Calculated properties

(2×1)-reconstructed Ge(100) surface with each dimer atom capped by a single I, etch step (*Ge)2(*GeI)GeI + H2O(g) → (*Ge)2(*GeI)Ge(OH) + HI(g) (H2O replacing I), cell area 1.28 nm² by transition-state theory on rev-vdW-DF2//r2SCAN+rVV10 (remark: r2SCAN+rVV10 missed its lab check on barriers) → log10 of the forward rate per vacant site (s⁻¹) from the gas at a reactant partial pressure of 1 Torr and 25 °C -11.2, log10 of the forward rate per vacant site (s⁻¹) from the gas at a reactant partial pressure of 1 Torr and 250 °C -5.7, log10 of the forward rate per vacant site (s⁻¹) from the gas at a reactant partial pressure of 1 Torr and 600 °C -2.7, log₁₀ of the surface reaction rate constant k (s⁻¹) from the adsorbed state at 25 °C -4.6, log₁₀ of the surface reaction rate constant k (s⁻¹) from the adsorbed state at 250 °C 2.4
SiO2(101) surface (α-cristobalite) bearing 4.9 OH/nm² as single silanols, reaction O-Sb(OEt)2* + H → O-Sb(OEt)* + EtOH (ligand's removal by a hydrogen atom; following O-H* + Sb(OEt)3 → O-Sb(OEt)2* + EtOH; the grafted Sb is bonded to one O of the surface), 1.63 nm² supercell by transition-state theory on r2SCAN+rVV10 (remark: not checked against measurements; a lower path may exist) → log10 of the rate in s⁻¹ per unoccupied site for gas-phase reactant at 1 Torr crossing the barrier at 100 °C -0.7, log10 of the rate in s⁻¹ per unoccupied site for gas-phase reactant at 1 Torr crossing the barrier at 200 °C 0.5, log10 of the rate in s⁻¹ per unoccupied site for gas-phase reactant at 1 Torr crossing the barrier at 300 °C 1.2, log10 of the rate in s⁻¹ per unoccupied site for gas-phase reactant at 1 Torr crossing the barrier at 400 °C 1.7
Si(110), with one H on each top Si atom, etch step (*Si)Si(OH)3 + H2O(g) → *SiH + Si(OH)4(g) (H2O breaking the last Si-Si back bond; once the site has reacted with 2 H2O), 1.25 nm² cell by transition-state theory on HSE06-D3(BJ)//r2SCAN+rVV10 with a ωB97M-V cluster correction (remark: r2SCAN+rVV10 missed its lab check on barriers) → log10 of the forward rate per vacant site (s⁻¹) from the gas at a reactant partial pressure of 1 Torr and 25 °C -11.8, log10 of the forward rate per vacant site (s⁻¹) from the gas at a reactant partial pressure of 1 Torr and 250 °C -6.1, log10 of the forward rate per vacant site (s⁻¹) from the gas at a reactant partial pressure of 1 Torr and 600 °C -3.0, log₁₀ of the surface reaction rate constant k (s⁻¹) from the adsorbed state at 25 °C -8.1, log₁₀ of the surface reaction rate constant k (s⁻¹) from the adsorbed state at 250 °C 0.4, log₁₀ of the surface reaction rate constant k (s⁻¹) from the adsorbed state at 600 °C 4.8